Computed values

With PBEsol, we obtain for GaNiPtRe (space group F-43m) (same cell size and shape as MnPtNiGa) a magnetic moment of 0.00 μB per atom.